Q: What does MACE-MPA-0 (machine-learned potential) give for Cu₃NiAl₆ (#38) (remark: doubtful: the cell and its end members may not have kept one structure)?
A: The formation energy referenced to the I4/mmm phases of Ni₂Al₃ and Cu₂Al₃ is -2.023 meV/atom.